DFT results

cubic Co (Fm-3m), Ti_Co + O_i defect complex, cell with 108 lattice sites, defect–defect distance 1.89 Å, 4 bridging host atoms, O 5-fold coordinated to Co / DFT (r2SCAN) / closest O-Co contact: 1.93 Å